We ran r2SCAN+rVV10 on KAgTeBr6 [P312] and found that its electron effective mass is 1.40 mₑ.